C on O's site next to Zr on Hf's site in HfO2 in Pca21 (charge +1, spin 1/2, on the O site with 4 Hf at a mean 2.18 Å, about C1 symmetry, nucleus: Hf with 6 O at 2.05 to 2.24 Å and 1 C at 2.36 Å, 2.36 Å from the atom with the most spin) was studied in DD-PBE0 on HSE06 geometries (remark: the electron may be partly the host's own; the isotropic part lacks core polarization), where its Hf-177 isotropic HFCC equals 78.6 MHz and its ¹⁷⁷Hf anisotropic hyperfine parameter b (A∥ = a + 2b) equals 8.02 MHz. Within r2SCAN on HSE06 geometries, Sn on Hf's site in HfSiO4 in I41/amd (charge +1, spin 1/2, about C1 symmetry, nucleus: Hf with 8 O at 2.05 to 2.28 Å, 2.12 Å from the atom with the most spin) (remark: the isotropic part lacks core polarization) is found to have a Hf-177 isotropic HFCC of -14.8 MHz and a ¹⁷⁷Hf anisotropic hyperfine parameter b (A∥ = a + 2b) of -0.55 MHz. The F–La complex (F_O–La_Hf) in ordered Hf0.5Zr0.5O2 in #7 (polar orthorhombic phase, Hf and Zr in alternate (001) planes, charge -1, spin 1/2, on the O site with 1 Hf and 2 Zr at a mean 2.11 Å, about C1 symmetry, nucleus: Hf with 7 O at 2.05 to 2.23 Å, 3.38 Å from the atom with the most spin) was studied in DD-PBE0 on HSE06 geometries (remark: hardly checked against measurements for such a metal; the isotropic part lacks core polarization), where its Hf-177 isotropic HFCC equals 28.8 MHz and its ¹⁷⁷Hf anisotropic hyperfine parameter b (A∥ = a + 2b) equals -0.86 MHz.